Computed values

According to r2SCAN meta-GGA, Ba2SrBi6Ta6O27 (space group Immm) has a formation energy of -2.56 eV/atom.

At the r2SCAN meta-GGA level, Th2Ni17-type Y2Ni17 shows a formation energy of -0.17 eV/atom.

According to r2SCAN+rVV10, tetragonal CsNaSb (space group I4/mmm) has a formation energy of -0.54 eV/atom.

At the r2SCAN meta-GGA level, monoclinic Cs2TlPb2F7 (space group C2/m) shows a formation energy of -2.51 eV/atom.

At the r2SCAN meta-GGA level, tetragonal Ca2Ni4Ga3Si (space group P-4m2) shows a formation energy of -0.47 eV/atom.

At the r2SCAN+rVV10 level, orthorhombic La2PbSb (space group Cmcm) shows a formation energy of -1.15 eV/atom.

According to r2SCAN meta-GGA, rhombohedral Ca3Ag8Zn (space group R3m) has a formation energy of -0.17 eV/atom.

At the r2SCAN meta-GGA level, tetragonal RbLiZnSe2 (space group I-4m2) shows a formation energy of -1.26 eV/atom.